At the harmonic transition-state theory on r²SCAN+rVV10//rev-vdW-DF2 level, the surface reaction (CH₃)₃CNH₂_ads → CH₃C(CH₂)(CH₃)NH₂_ads + H_ads on Mo(110) with 8.0 × 10¹⁴ cm⁻² of preadsorbed Cl (surface cell area 1.12 nm²) (remark: the same calculation in rev-vdW-DF2 missed its lab check on clean surfaces' barriers; the layer rearranges into a higher form than its reference, and a lower one may exist; the barrier may be too high, as the path starts above the reactants' lowest state; may be too fast, as any rise to the separated fragments isn't counted) shows a 200 °C forward rate constant, log10(k/s⁻¹) of -0.6, a 300 °C forward rate constant, log10(k/s⁻¹) of 1.5 and a 400 °C forward rate constant, log10(k/s⁻¹) of 3.1.
According to harmonic transition-state theory on RPBE//rev-vdW-DF2, the surface reaction (CH₃)₃CNH₂(ads) → CH₃C(CH₂)(CH₃)NH₂(ads) + H(ads) on Cp-covered Ru(0001) (1.9 Cp nm⁻²) (surface cell area 1.59 nm²) (remark: may be too fast, as any rise to the separated fragments isn't counted; the reactant is unbound in this method, so this means little) has a 200 °C forward rate constant, log10(k/s⁻¹) of 3.1, a 300 °C forward rate constant, log10(k/s⁻¹) of 4.7 and a 400 °C forward rate constant, log10(k/s⁻¹) of 5.8.
According to harmonic transition-state theory on RPBE//rev-vdW-DF2, H₂O₂* → 2 OH* on CO-precovered Rh(111) (9.9 CO/nm²) (surface cell area 1.01 nm²) (remark: the reactant is unbound in this method, so this means little) has a 200 °C forward rate constant, log10(k/s⁻¹) of 9.4, a 300 °C forward rate constant, log10(k/s⁻¹) of 9.9 and a 400 °C forward rate constant, log10(k/s⁻¹) of 10.2.
At the harmonic transition-state theory on optB88-vdW//rev-vdW-DF2 level, Cl atom transfer from adsorbed Al(CH₂CHCH₂)Cl₂ to the Al-terminated NiAl(100) surface, leaving Al(CH₂CHCH₂)Cl* (remark: the same calculation in rev-vdW-DF2 missed its lab check on barriers) shows a 200 °C forward rate constant, log10(k/s⁻¹) of 12.7, a 300 °C forward rate constant, log10(k/s⁻¹) of 12.7, a 400 °C forward rate constant, log10(k/s⁻¹) of 12.7, a log10(k_rev/s⁻¹) at 300 °C, per site at unit coverages of 10.9 and a log10 of the reactive sticking coefficient at 300 °C of 0.0.